| compound | case | functional | remark | initial-state contribution to the O 1s binding energy shift from the average over O atoms in the defect-free film [eV] | initial-state ΔBE(O 1s) vs. the same atom without the defect [eV] |
|---|---|---|---|---|---|
| amorphous InGaZnO4 (cooled at 3 K/ps) | O atom (bonded to 1 In, 2 Ga and 1 Zn; 3.64 Å from the defect) at an O vacancy holding one H (charge +1; as H on metal; the missing O was bonded to 3 In; nearest metals In at 1.9 Å, In at 2.2 Å, In at 2.3 Å, Ga at 2.9 Å and Ga at 3.5 Å) | DFT-r2SCAN | not checked against measurements; a learned potential made the glass; without the cell's charged background, about 0.2 eV higher per unit of positive charge; with the core hole its sign may differ | 0.54 | 0.08 |